Simulation summary

We ran r2SCAN+rVV10 on SrCuCo2F8 in Cmmm and found that its largest atomic spin magnetic moment is 2.732 Bohr magnetons.